Calculated properties

| compound | system | theory | remark | ⁶⁷Zn quadrupolar coupling constant C_Q [MHz] | η (EFG) |
|---|---|---|---|---|---|
| low-density amorphous structure of InGaZnO4 at 4.75 grams per cubic centimetre | Zn atom (bonded to 4 O; 1.94 Å from the defect) at an O vacancy (charge +2; the missing O was bonded to 2 In and 2 Zn; nearest metals Zn at 1.9 Å, Zn at 2.3 Å, In at 2.3 Å, In at 3.0 Å and Zn at 3.3 Å) | r²SCAN | such values missed their lab check; a learned potential made the glass; the structure isn't a minimum in HSE06; includes a lasting rearrangement of the glass | 22.7 | 0.39 |